Crystal & System & Theory & Remark & Result \\
\hline
CH2CHI adsorbed on Cu(111) & - & rev-vdW-DF2 & - & shortest I-Cu distance (adsorbate I, surface Cu) 2.75 Å; internal C-H bond length of the adsorbate 1.09 Å; internal C-C bond length of the adsorbate 1.33 Å; internal C-I bond length of the adsorbate 2.12 Å \\
gallium nitride GaN & (H$_\text{i}$–V$_\text{Ga}$) defect complex, charge -1, C1 but nearly Cs symmetry, local vibrational mode: the 2nd highest of 4, a bend or wag of H across its bond to N & HSE06 at r²SCAN's lattice & - & ω$_{harm}$ 1085 cm-1 \\
amorphous In-Ga-Zn oxide (In:Ga:Zn = 5:1:6) & In atom (bonded to 6 O; 3.09 Å from the defect) at interstitial H (charge +1; as a hydroxyl; nearest metals Zn at 2.2 Å, Zn at 2.5 Å, In at 2.6 Å, In at 2.7 Å and Ga at 2.9 Å) & HSE06 on r²SCAN geometries & such values missed their lab check, which had only other elements; a learned potential made the glass & C_Q(¹¹⁵In) -201 MHz \\
one Sc atom on suspended single-layer h-BN with a 21.8° tilt GB made of 5-7 rings, B-B bonded & at the highest point of the minimum-energy path through the sheet & r²SCAN+rVV10 & - & atom height above the monolayer mid-plane 0.11 Å; Bader charge on the Sc atom 1.64 e; Hirshfeld moment on Sc 0.31 Bohr magnetons; M$_{tot}$ 1 Bohr magnetons; minimum Sc–N distance 1.94 Å; minimum Sc–B distance 2.08 Å \\
amorphous oxide with a metal composition of In:Ga:Zn = 4:2:3 & Zn atom (bonded to 4 O; 2.34 Å from the defect) at interstitial H (charge +1; as a hydroxyl; nearest metals Zn at 2.3 Å, Zn at 2.4 Å, Zn at 2.8 Å, In at 2.9 Å and Zn at 2.9 Å) & LAK on r²SCAN geometries & such values missed their lab check; a learned potential made the glass & electric quadrupole interaction constant C_Q(⁶⁷Zn) 10.5 MHz \\
low-density a-InGaZnO$_4$ model with ρ = 5.24 g·cm⁻³ & Ga atom (bonded to 4 O; 3.96 Å from the defect) at interstitial H (charge -1; as H on metal; nearest metals In at 1.7 Å, Ga at 3.1 Å, Ga at 3.5 Å, Zn at 3.7 Å and Ga at 3.7 Å) & HSE06 on r²SCAN geometries & such values missed their lab check; a learned potential made the glass; usually not the lowest form at this charge; the sign means little, as η is near 1 & C_Q (e²qQ/h) of ⁷¹Ga -15.1 MHz \\
neutral S atom interacting with a neutral Ar atom in vacuum & lowest-energy electronic solution found, vs. two non-interacting atoms & scalar-relativistic MP2 & not checked against measurements; less sure, as one determinant describes the pair poorly & interaction energy ΔE$_{int}$ at 0.15 Å 10227.1 eV; interaction energy ΔE$_{int}$ at 0.2 Å 5875.2 eV; interaction energy ΔE$_{int}$ at 0.25 Å 3717.2 eV \\
the reaction 2 Ni(acac)2(g) + 7 Al(CH3)3(g) + 4 H2(g) → Ni2Al3(s) + 4 AlH2(acac)(g) + 21 CH3(g) & acac: acetylacetonate & RPBE//rev-vdW-DF2 & this method missed its lab check, putting depositions too far uphill & electronic energy change of the reaction, ΔE 27.11 eV; reaction free energy at 200 °C with each gas at 1 bar 17.30 eV; reaction free energy at 300 °C with each gas at 1 bar 15.63 eV; reaction free energy at 400 °C with each gas at 1 bar 13.99 eV \\
transition state for protolytic elimination of HCl from WCl$_5$ + CH$_3$CH(CH$_3$)OH to form W(CH$_3$CH(CH$_3$)O)Cl$_4$ in the gas phase & on the doublet surface & ωB97X-D3(BJ) & - & absolute frequency of the imaginary mode 910 cm-1; sum of Hirshfeld atomic charges Σq over the fragment from reactant 1 -0.14 e; fragment spin population of reactant 1 1.00 \\
clean Co(0001) surface & reaction [C2H5O]* + HfCl4 → Cl* + [C2H5O]HfCl3 at a full inhibitor layer of ethanol (bound by EtOH → C2H5O* + ½ H2; 5.4 per nm²), at a gas pressure of 10 Pa, in a 1.47 nm² simulation cell & transition-state theory on r²SCAN+rVV10 & not checked against measurements; a lower path may exist; from a constrained structure, not a true saddle; the top may be a constrained point on the way into the layer; with estimated vibrations & Arrhenius activation energy of the reaction from the adsorbed state at 250 °C 0.88 eV; log10 of the pre-exponential factor for the reaction from the adsorbed state in s⁻¹ at 250 °C 13.2; log10 of the surface reaction rate constant relative to the adsorbed state, k in s⁻¹, T = 250 °C 4.8; log10 of the rate constant of the reverse reaction in s⁻¹ at 250 °C -1.6; log10 of the reaction probability per impingement at T = 250 °C -9.1 \\
monocation [Fe(C$_3$H$_4$N$_2$)(OH)(H$_2$O)$_4$]⁺ in water solution & octahedral, quintet, ligand bound by 1 ring N, protonated at ring N; ligand, in any protonation state: pyrazole & ωB97M-V/SMD//B3LYP-D4 with no outer waters & - & IAO net charge q(Fe) 1.39 e; intrinsic atomic orbital charge on the pyrazole ligand 0.06 e; average IAO charge per water ligand 0.07 e; intrinsic atomic orbital (IAO) charge of the hydroxo ligand -0.75 e; net atomic charge of the most positive H from IAO population analysis 0.430 e; spin density condensed to the iron atom 3.76 \\
clean Ru(0001) surface & full inhibitor layer of phenylphosphonic acid (bound by PhPO3H2 → PC6H6O3* + ½ H2), 1.9 molecules per nm² in a 1.57 nm² surface cell & rev-vdW-DF2//r²SCAN+rVV10 & r2SCAN+rVV10 missed its lab check on layers' densities and losses & reaction energy per molecule, averaged over the layer -3.86 eV; reaction energy of putting back the most weakly held molecule -3.80 eV \\
B1-phase Al$_{0.75}$Sc$_{0.25}$N with Ca occupying 2.08% and Hf occupying 2.08% of cation sites & fully relaxed Al$_{34}$Sc$_{12}$HfCaN$_{48}$ supercell, one special quasi-random structure & DFT (LDA) & the same calculation in r2SCAN+rVV10 missed its lab check & E − E$_{wz}$ 59.4 meV per formula unit \\
one Nb atom on free-standing monolayer h-BN with a single B vacancy whose 3 rim atoms are replaced by O & where it lands & r²SCAN+rVV10 & - & Bader charge on the Nb atom 0.17 e; Hirshfeld moment on Nb 4.41 Bohr magnetons; M$_{tot}$ 5 Bohr magnetons; minimum Nb–O distance 2.28 Å \\
amorphous SiO$_2$ with 4.1 OH per 100 Å² of surface & reaction [C11H19O2]* + Mo(CO)6 → [C11H19O2]Mo(CO)5* + CO at a full inhibitor layer of 2,2,6,6-tetramethyl-3,5-heptanedione (enol) (bound by Hthd + OH* → C11H19O2* + H2O; 1.4 per nm²), surface cell area 1.45 nm² & HSE06-D3(BJ)//r²SCAN+rVV10 & not checked against measurements; one patch of a glass that a learned potential made; the reference layer relaxed to a lower form; the slab has a lower form & energy of the adsorbed products relative to the separated reactants 0.89 eV; energy of the separated products relative to the separated reactants 1.06 eV \\
AlH$_3$Cl adsorbate on the Al/Co-terminated CoAl(110) facet & - & rev-vdW-DF2 & this method missed its lab check & formation energy relative to Al(s), HCl(g) and H$_2$(g) -3.61 eV \\